Formula & Space group & Case & Theory & Result \\
\hline
Nb2Mo2S3Se5 & P3m1 & Sb substituting for Se (site 2 of 5), 1 in 15 & r²SCAN+rVV10 & lattice parameter a 3.352 angstrom; unit-cell parameter c 25.43 angstrom; mean dopant–neighbour distance over the 3 closest atoms 2.770 angstrom; per-atom volume change ΔV/V0 0.757 % \\
Ni2Zr3Ge4 & C2/m & (010)-oriented surface, 6.0 Å thick film & r²SCAN & mean nearest-neighbour distance 2.474 angstrom; film thickness t from the outermost nuclear positions 4.335 angstrom; shortest nearest-neighbor distance 2.244 angstrom \\